According to r2SCAN, an O atom (bonded to 3 Hf at 2.05 to 2.25 Å; 2.9 Å from the defect's centre; 4.3 Å into the amorphous HfO2 from the electrode's outer plane) at interstitial O (2.0 Å into the amorphous HfO2 from the electrode's outer plane) in a stack of amorphous HfO2 and amorphous SiO2 between TiN(001) electrodes with 1.7 more O per nm² (remark: one small model of the interface; includes a wider rearrangement of the stack; atoms move off their sites) has a Bader partial charge q of oxygen (ground state) of -1.34 e and an on-site electron population difference, core-hole state minus ground state, in bands within ~1 eV of E_F of 0.00.
At the PBEsol on r2SCAN+rVV10 geometries level, a freestanding ZrO2 membrane with (101) faces and 5 cation layers, derived from the tetragonal P42/nmc polymorph (indexing cell 3.6 Å × 3.6 Å × 5.2 Å, H2O uptake of 5 per 45 Å² per side) (remark: not checked against measurements) shows an excess energy over the bulk monoclinic (P21/c) polymorph and free H2O molecules at 0 K of -91.3 meV per cation and an energy of the uncleaved crystal above the bulk monoclinic phase (space group P21/c) of 78.7 meV per cation.
According to RPBE on r2SCAN geometries, vacancy-mediated Co diffusion in tetragonal dimolybdenum nitride (Mo2N) (I41/amd) (occupying the Mo lattice site, associated with a missing Mo atom) (remark: not checked against measurements; the host's order may not be its lowest; the perfect host can distort, which makes this less sure; the ideal crystal is unstable in this method; a lower path may be missing; activation energies built on it missed their lab check) has a migration barrier in all three dimensions of 2.40 eV and a peak energy of the highest impurity–vacancy exchange step, measured from the most strongly bound impurity–vacancy pair of 1.05 eV.
According to ωB97M-V//ωB97X-D3(BJ), dissociative electron ionisation of isolated Zn(SiH3)2 (products: Zn(SiH3), SiH3⁺, 2 e⁻) (remark: not checked against measurements) has a thermochemical threshold at 0 K of 10.86 eV.
According to HSE06 on r2SCAN geometries, an In atom (bonded to 5 O; 3.16 Å from the defect) at an O vacancy holding one H (charge -1; as H on metal; the missing O was bonded to 3 In and 1 Zn; nearest metals In at 1.8 Å, In at 2.0 Å, Zn at 2.1 Å, In at 3.2 Å and In at 3.4 Å) in amorphous InZnO_x (In/Zn = 2/1) (remark: such values missed their lab check, which had only other elements; a learned potential made the glass; it may ionize in a larger cell; metals trap two of the electrons, and in HSE06 such forms are almost never as stable as charge +1; includes a lasting rearrangement of the glass; the sign means little, as η is near 1) has a quadrupole coupling constant C_Q of ¹¹⁵In of -341 MHz.
According to LAK on r2SCAN geometries, an In atom (bonded to 6 O; 2.69 Å from the defect) at interstitial H (charge -1; as a hydroxyl; nearest metals In at 2.5 Å, In at 2.7 Å, Zn at 2.8 Å, Zn at 2.8 Å and In at 2.9 Å) in amorphous indium gallium zinc oxide with an atomic ratio of In:Ga:Zn = 2:1:1 (remark: such values missed their lab check, which had only other elements; a learned potential made the glass; the structure isn't a minimum in HSE06; metals trap two of the electrons, and in HSE06 such forms are almost never as stable as charge +1; includes a lasting rearrangement of the glass) has a quadrupole coupling constant C_Q of ¹¹⁵In of 153 MHz.
According to ωB97M-V//ωB97X-D3(BJ), dissociative ionization of gas-phase N2H by electron impact to give N2⁺ + H + 2e⁻ (parent molecule: diazenyl radical) (remark: not checked against measurements; unsure, as CCSD(T) disagrees; the neutral has a lower form) has a thermochemical threshold at 0 K of 15.66 eV.
At the r2SCAN level, the (11-22) symmetric tilt boundary about the [1-100] axis in hexagonal close-packed Zr (remark: not checked against measurements; r2SCAN puts another bulk phase lower; a lower structure may exist; the boundary is a wide layer) shows a W_sep referenced to bulk-cut surfaces after relaxation of 3.53 J m-2.